{"compound": "W5B18P", "space_group": "P3m1", "method": "r²SCAN", "formation enthalpy [eV atom⁻¹]": -0.04}